At the HSE06 ΔSCF on r2SCAN+rVV10 geometries level, a Si atom (bonded to 4 I, and to O of the surface) of intact adsorbed SiI4 on amorphous Al2O3 surface at a coverage of 7.2 OH per nm² (coverage 0.90 per nm²) (remark: not checked against measurements; one small patch, and a learned potential made the glass; the surface is metastable, as it has a lower form; at best metastable, as a reacted form is lower) shows a Si 2p3/2 binding energy shift relative to Si bonded to 4 I in gas-phase SiI4 of -1.65 eV.
At the r2SCAN with semicore states level, an O atom (bonded to 2 In and 1 Ga at 1.88 to 2.18 Å) in a-InGaZnO (In:Ga:Zn = 2:2:1) (defect-free, quenched sample 3) (remark: such values missed their lab check; a learned potential made the glass) shows a nuclear quadrupole coupling constant C_Q of ¹⁷O of 4.37 MHz.
At the rev-vdW-DF2 level, TaCl5 adsorbed on bare Ru(0001) (coverage 0.99 per nm², intact) shows a shortest adsorbate–surface Ta–Ru distance of 2.51 Å.
According to r2SCAN+rVV10, an unsupported 4-cation-layer (100) slab cleaved from ferroelectric o-HfO2 (Pca21) (polar axis c, with 2 H2O taken up on each face per 25 Å² cell) (remark: not checked against measurements) has an energy with respect to the bulk monoclinic (P21/c) phase and isolated H2O at 0 K of 26.2 meV per cation and a polymorph energy of the bulk from which the slab was cut, measured from the monoclinic (P21/c) bulk of 44.8 meV per cation.
At the r2SCAN+rVV10 level, a C atom (in C3H12HfN3; bonded to 2 H, N and C) of the adsorbed product of the step N-Hf(NH2)(NEtMe)2* + NH3 → N-Hf(NH2)2(NEtMe)* + HNEtMe (earlier: Hf(NEtMe)4 binds at N-H and loses NEtMe as HNEtMe, then NH3 replaces the grafted group's NEtMe with NH2, releasing HNEtMe) on (0001) surface of β-Si3N4 with NH2 and NH coverages of 6.0 and 6.0 nm⁻² (coverage 0.67 per nm²) (remark: the product may have lower forms) shows an interatomic distance between bonded C and H atoms of 1.10 Å, an interatomic distance between bonded C and N atoms of 1.45 Å, an internuclear distance of the carbon-carbon bond of 1.52 Å and a vertical distance above the highest heavy atom of the adsorbate-free surface of 2.9 Å.
According to ωB97X-D3(BJ), gaseous SiH3(iPr-amd) (name: (N,N'-diisopropylacetamidinato)silane) has a Hirshfeld charge q(Si) of 0.31 e, a Hirshfeld charge of the least positive terminal H on the central Si of -0.10 e, a max. Hirshfeld charge per terminal H on central Si of -0.08 e and a Hirshfeld charge on the N,N'-diisopropylacetamidinato ligand of -0.04 e.
According to r2SCAN meta-GGA, a Zn atom (bonded to 4 O at 1.90 to 2.04 Å) in a-InGaZnO (In:Ga:Zn = 3:1:1) (defect-free, quenched sample 1) (remark: such values missed their lab check; a learned potential made the glass) has a ⁶⁷Zn NQCC (C_Q) of 28.1 MHz and a quadrupolar asymmetry parameter η_Q of 0.72.
At the rev-vdW-DF2//r2SCAN+rVV10 level, atomic Cl adsorbed on hydroxylated bixbyite In2O3(111), with 3.4 bridging OH per nm² (coverage 0.56 per nm²) (remark: not checked against measurements; a self-trapped state could be lower; the gap nearly closes, so it's sensitive to the cell and method) shows an adsorption energy (negative if bound) of -1.54 eV and an adsorption energy E_ads, with ½ E(Cl2) as the adsorbate reference of -0.13 eV.
At the DFT (PBEsol) level, brittle cleavage along a (0001) sheet of Si solutes occupying Co lattice sites in cobalt metal (space group P63/mmc) (4.78 Si per nm² or 1 per 4 primitive cells of the plane, neutral cell, cut between atomic planes 1.98 Å apart) shows a traction at a rigid opening displacement of 2.2 Å of 5.39 GPa.
At the B2GP-PLYP-D3(BJ)//ωB97X-D3(BJ) level, the gas-phase dissociative ionization e⁻ + VO2F → VO2 + F⁺ + 2 e⁻ (remark: not checked against measurements) shows a minimum energy thermochemically required for the reaction at 0 K of 23.47 eV.
At the CCSD(T)//ωB97X-D3(BJ) level, dissociative ionization of gaseous TiF3(NH3) to TiF3⁺ + NH3 + 2e⁻ by electron impact (remark: not checked against measurements) shows a minimum energy thermochemically required for the reaction at 0 K of 10.46 eV.
According to HSE06 hybrid DFT, Na on W's site in 2H-WSe2 (space group P63/mmc) has an acceptor ionization energy (0/-1) of 0.48 eV, a (0/-1) charge transition level below the CBM of 1.04 eV, a (-1/-2) charge transition level above the VBM of 0.93 eV and a (-1/-2) charge transition level below the CBM of 0.59 eV.